| crystal | case | functional | remark | segregation energy from substitutional solution in the RuAl bulk (negative when the solute is bound) [eV] |
|---|---|---|---|---|
| S_Al substitution at the CSL Σ7 (321)[-111] symmetric tilt boundary in RuAl (CsCl structure) | substituting for Al 1.5 Å from the boundary plane, one solute atom per 1.00 nm² | DFT-r2SCAN | not checked against measurements | -0.36 |